First-principles data

[PBE+D3(BJ)] hafnium ditelluride (HfTe₂) [P3̄m1, No. 164], nanosheet, 4 ML: density of electronic states g(E) within roughly 0.2 eV on either side of the Fermi level = 0.282 states/eV per atom
[DFT-PBE] WAl4 [I4/m], (110) surface, 9.3 Å film: density of electronic states g(E) within roughly 0.2 eV on either side of the Fermi level = 0.504 states/eV per atom
[DFT-PBE] CoAgSn2 [Pmn21]: density of electronic states g(E) within roughly 0.2 eV on either side of the Fermi level = 0.574 states/eV per atom
[optB88-vdW] YLiSi (101̄0) surface [P6̄2m, No. 189], 12.0 Å thick layer (remark: doubtful): density of electronic states g(E) within roughly 0.2 eV on either side of the Fermi level = 0.088 states/eV per atom
[DFT-PBEsol] Au3In2Ga4 [P-3m1], (10-10) surface, 7.7 Å film: density of electronic states g(E) within roughly 0.2 eV on either side of the Fermi level = 0.445 states/eV per atom
[DFT-PBE] fcc gold: density of electronic states g(E) within roughly 0.2 eV on either side of the Fermi level = 0.281 states/eV per atom, average band velocity magnitude at E_F = 13.48 10⁵ m/s
[DFT-r2SCAN] hcp iridium (0001) surface [P6₃/mmc, No. 194], 6.7 Å thick layer: density of electronic states g(E) within roughly 0.2 eV on either side of the Fermi level = 1.569 states/eV per atom
[DFT-PBE] molybdenum mononitride (MoN) [I4/mmm, No. 139], (101)-oriented surface, 5.5 Å thick layer: density of electronic states g(E) within roughly 0.2 eV on either side of the Fermi level = 0.803 states/eV per atom